monoclinic Ag4K4Rb4AsP3 (Cm) was studied in DFT (r2SCAN), where its excess enthalpy over a mechanical mixture of P21/m RbKAgP and P21/m RbKAgAs equals 0.559 meV per atom.
Within hybrid DFT (HSE06), monoclinic Ag2K2Rb2AsP (Pm) is found to have an excess enthalpy over a mechanical mixture of P21/m RbKAgP and P21/m RbKAgAs of 0.680 meV per atom.